Crystal	Symmetry	System	Functional	Remark	Result
BiAl₂S₄	P4/nnc, tetragonal	bromine replacing sulfur	r²SCAN with HSE06 band edges	-	emission FWHM at 300 K for hole capture in charge state 0 0.52 eV
alpha-quartz germanium dioxide	P3₁21, trigonal	antimony replacing germanium	r²SCAN with HSE06 band edges	-	emission FWHM at 300 K for hole capture in charge state 0 0.72 eV
SiSeS	Cmmm, orthorhombic	iron replacing silicon	r²SCAN+rVV10 with HSE06 band edges	further charges may be stable	photoluminescence linewidth at 300 K for recombination of a conduction-band electron with the defect in charge state 0 0.36 eV
hafnium disulfide	R3̄m, rhombohedral	phosphorus replacing sulfur, site 6c at 0 0 0.38	r²SCAN+rVV10 with HSE06 band edges	-	photoluminescence linewidth at 300 K for recombination of a conduction-band electron with the defect in charge state 0 0.40 eV